DFT results

Compound; Symmetry; Theory; Alloy formation enthalpy from the Cm parent compounds W2SnS5Te and W2SnSe5Te [meV/atom]
S4SeSnTeW2; Cm; rVV10; 13.94